Computed values

[r2SCAN meta-GGA] alpha-Ga2O3 (space group R-3c), Mg on Ga's site, charge +1: distance from Mg to O (the nearest O) = 1.91 Å, stretching force constant between Mg and O (the nearest O) = 9.1 eV/Å², distance from Mg to O (the 2nd nearest O) = 1.97 Å, stretching force constant between Mg and O (the 2nd nearest O) = 7.6 eV/Å², distance from Mg to O (the 3rd nearest O) = 1.98 Å, stretching force constant between Mg and O (the 3rd nearest O) = 5.8 eV/Å²